Calculated properties

GeSb2Se4 [R3m, no. 160] by rVV10 => G_Hill 22.70 GPa, Hill Young's modulus E_H 57.03 GPa, stiffness matrix element C11 84.37 GPa, stiffness matrix element C12 25.94 GPa, stiffness matrix element C13 25.12 GPa, stiffness matrix element C33 45.50 GPa
GdLiOS [P4/nmm, no. 129], under biaxial strain of +1% in the (001) plane by MACE-MPA-0 (machine-learned potential) => strain-induced change in total energy 1.755 meV/atom, mean in-plane stress (negative in compression) 1.683 GPa
Ga5Hg [P-6m2, no. 187] by LDA => DOS within ~0.2 eV of E_F 0.350 states/eV per atom
Ti2TaSi3C6 [P3m1, no. 156] by GGA-PBE (remark: doubtful: the average over energy may be far from the value at the Fermi level itself, and can even change the other way) => DOS within ~0.4 eV of E_F 0.179 states/eV per atom